{"compound": "cristobalite-like germanium diselenide", "space_group": "I-42d, No. 122", "system": "Sr at the Ge position, in the growth that favours it most, with chemical potentials relative to the elements of -4.87 eV for Sr and -0.9 eV for Ge", "method": "r2SCAN+rVV10 with HSE06 band edges", "remark": "not converged with the cell's size; an unsure finite-size correction; not checked against measurements", "formation energy with Fermi level at valence band top (charge +4) [eV]": 1.91, "formation energy with Fermi level at valence band top (charge +3) [eV]": 1.82}